DFT results

r2SCAN run on AlGa2N3Zr6 (C2/m) finished: D(E) averaged from about 0.4 eV below to about 0.4 eV above EF = 0.355 states/eV per atom
PBEsol run on Au2Fe2La3 (C2/m) finished: D(E) averaged from about 0.4 eV below to about 0.4 eV above EF = 0.974 states/eV per atom, highest zone-center phonon frequency of the computed cell = 303.1 cm^-1
N12 run on PbPt3Sn2 (R32) finished: D(E) averaged from about 0.4 eV below to about 0.4 eV above EF = 0.413 states/eV per atom
r2SCAN run on AlGd3O (P-4m2) finished: D(E) averaged from about 0.4 eV below to about 0.4 eV above EF = 0.532 states/eV per atom, maximum atom-resolved spin moment = 7.099 μB